Simulation summary

Calculations on thallium tin sulfide (Tl₂Sn₂S₅) (space group No. 15) (wavelength: 355, thickness: 2000, diameter: 80, bias: 5, gap: HSE06, bands: semilocal, electron mobility: 20, hole mobility: 1.5, permittivity: 10, shift: 0.7) with a device simulation on DFT inputs (remark: with an input set by hand) yield an electron mobility (μe) in the PD of 20.0 cm²/(V s) and a photodiode hole mobility μh of 1.5 cm²/(V s).

Calculations on antimonselite (Sb₂Se₃) with AMSET (on r2SCAN's bands) yield an electron mobility (μe) in the PD of 46.9 cm²/(V s) and a photodiode hole mobility μh of 12.0 cm²/(V s).

Calculations on silver mercury aluminum selenide (AgHg₂AlSe₄) (space group No. 121) with AMSET (on HSE06's bands) yield an electron mobility (μe) in the PD of 328.7 cm²/(V s) and a photodiode hole mobility μh of 9.7 cm²/(V s).

With a device simulation on DFT inputs, we obtain for beta-NaFeO2-type ZnGeN₂ (wavelength: 355, thickness: 2000, diameter: 50, bias: 3, gap: HSE06, bands: semilocal, electron mobility: 390) (remark: with an input set by hand) an electron mobility (μe) in the PD of 390.0 cm²/(V s).

Calculations on magnesium cadmium tin phosphide (MgCdSn₂P₄) (space group No. 82) with AMSET (on r2SCAN's bands) yield an electron mobility (μe) in the PD of 1378.0 cm²/(V s) and a photodiode hole mobility μh of 114.0 cm²/(V s).

Calculations on AgZn2InTe4 (space group I-42m) with AMSET (on HSE06's bands) yield an electron mobility (μe) in the PD of 817.5 cm²/(V s) and a photodiode hole mobility μh of 96.4 cm²/(V s).

With AMSET (on r2SCAN's bands), we obtain for kesterite Ag₂ZnSnTe₄ (wavelength: 900, thickness: 500, diameter: 5, bias: 0, gap: HSE06, bands: semilocal) an electron mobility (μe) in the PD of 3113.7 cm²/(V s) and a photodiode hole mobility μh of 187.7 cm²/(V s).

With AMSET (on r2SCAN's bands), we obtain for barium yttrium copper telluride (BaYCuTe₃) (space group No. 63) an electron mobility (μe) in the PD of 27.0 cm²/(V s) and a photodiode hole mobility μh of 36.4 cm²/(V s).

With AMSET (on r2SCAN's bands), we obtain for Ba₃Sc₂O₅Br₂ (space group No. 139) an electron mobility (μe) in the PD of 27.6 cm²/(V s) and a photodiode hole mobility μh of 1.8 cm²/(V s).

Calculations on MgHgTe2 (space group R3m) (wavelength: 355, thickness: 2000, diameter: 80, bias: 5, gap: HSE06, bands: hse06) with AMSET (on HSE06's bands) yield an electron mobility (μe) in the PD of 630.0 cm²/(V s) and a photodiode hole mobility μh of 83.5 cm²/(V s).

Calculations on AlGeO₃ (space group No. 162) (wavelength: 213, thickness: 1200, diameter: 40, bias: 3, gap: HSE06, bands: semilocal, electron mobility: 60) with a device simulation on DFT inputs (remark: with an input set by hand) yield an electron mobility (μe) in the PD of 60.0 cm²/(V s).

With a device simulation on DFT inputs, we obtain for InGeSe (space group No. 166) (wavelength: 850, thickness: 600, diameter: 5, bias: 1.2, gap: HSE06, bands: hse06, electron mobility: 270) (remark: with an input set by hand) an electron mobility (μe) in the PD of 270.0 cm²/(V s).

Calculations on bismuth indium sulfide (Bi₃InS₆) (space group No. 160) with AMSET (on r2SCAN's bands) yield an electron mobility (μe) in the PD of 73.1 cm²/(V s) and a photodiode hole mobility μh of 20.2 cm²/(V s).

Calculations on BaTe₄O₉ (space group No. 15) with AMSET (on r2SCAN's bands) yield an electron mobility (μe) in the PD of 10.3 cm²/(V s) and a photodiode hole mobility μh of 3.0 cm²/(V s).

Calculations on lithium bismuth oxide (Li₃BiO₄) (space group No. 13) with AMSET (on r2SCAN's bands) yield an electron mobility (μe) in the PD of 54.5 cm²/(V s) and a photodiode hole mobility μh of 6.3 cm²/(V s).

With AMSET (on r2SCAN's bands), we obtain for YAlO3 (space group Pnma) an electron mobility (μe) in the PD of 13.3 cm²/(V s) and a photodiode hole mobility μh of 8.5 cm²/(V s).

Calculations on AgZn₂BO₄ (space group No. 121) (wavelength: 280, thickness: 2000, diameter: 50, bias: 3, gap: HSE06, bands: semilocal) with AMSET (on r2SCAN's bands) yield an electron mobility (μe) in the PD of 145.6 cm²/(V s) and a photodiode hole mobility μh of 9.3 cm²/(V s).

With AMSET (on r2SCAN's bands), we obtain for Mg₃SeS₂ (space group No. 9) an electron mobility (μe) in the PD of 167.6 cm²/(V s) and a photodiode hole mobility μh of 6.2 cm²/(V s).

Calculations on CdSbS₂Br (space group No. 12) with AMSET (on HSE06's bands) yield an electron mobility (μe) in the PD of 25.3 cm²/(V s) and a photodiode hole mobility μh of 4.7 cm²/(V s).

With AMSET (on r2SCAN's bands), we obtain for NbSeSCl₂ (space group No. 2) an electron mobility (μe) in the PD of 12.9 cm²/(V s) and a photodiode hole mobility μh of 6.6 cm²/(V s).

Calculations on silver tungsten oxide (Ag₂W₂O₇) (space group No. 2) with AMSET (on r2SCAN's bands) (remark: relaxed again to a volume 8% smaller than its try's) yield an electron mobility (μe) in the PD of 3.5 cm²/(V s) and a photodiode hole mobility μh of 1.2 cm²/(V s).

With AMSET (on r2SCAN's bands), we obtain for Ba3B2N4 (space group P212121) an electron mobility (μe) in the PD of 5.9 cm²/(V s) and a photodiode hole mobility μh of 0.6 cm²/(V s).

With AMSET (on r2SCAN's bands), we obtain for Sr₃SbN (space group No. 194) (wavelength: 980, thickness: 1500, diameter: 30, bias: 3, gap: HSE06, bands: semilocal) an electron mobility (μe) in the PD of 36.6 cm²/(V s) and a photodiode hole mobility μh of 66.1 cm²/(V s).

With AMSET (on r2SCAN's bands), we obtain for CdInSbTe (space group No. 31) (wavelength: 470, thickness: 500, diameter: 20, bias: 1.2, gap: HSE06, bands: semilocal) an electron mobility (μe) in the PD of 4026.5 cm²/(V s) and a photodiode hole mobility μh of 136.8 cm²/(V s).